DFT results

NaBa2RuO6 (Fm-3m), (110) surface, 11.6 Å film by HSE (remark: doubtful) → computed VBM–CBM gap 0.8 eV
Zr₄ZnCdO (P1̄) by vdW-DF-cx (remark: doubtful: it includes the strain energy of another functional's geometry) → formation energy -0.9 eV/atom